DFT results

We ran HSE06 on CaSiSe3 [C2/c, no. 15] and found that its calculated band gap is 2.5 eV.

When Ba2Ru3ZnP4 (barium ruthenium zinc phosphide) [P42/mcm, no. 132] is calculated with HSE06, the calculated band gap is 0.0 eV.